Computed values

| formula | symmetry | theory | N(E) within ~0.2 eV of EF [states/eV per atom] | direction-averaged ωp [eV] | direction-averaged resistivity scaling figure of merit (ρ0λ) [10⁻¹⁶ Ω m²] |
|---|---|---|---|---|---|
| tantalum hemicarbide | Pnnm, No. 58 | PBEsol | 0.289 | 3.384 | 20.97 |